First-principles data

formula, system, method, remark, ⁶⁹Ga quadrupolar coupling constant CQ [MHz], net unpaired spin inside the atomic Voronoi polyhedron [electrons]
wurtzite gallium mononitride, "complex of a fluorine interstitial and indium on the gallium site (F_i–In_Ga), charge 0, spin 1/2, about C1 symmetry, nucleus: Ga with 4 N at 1.93 to 1.99 Å and 1 F at 2.01 Å, 1.99 Å from the atom with the most spin", r2SCAN on HSE06 geometries, this charge is never the stable one, -16.4, -0.008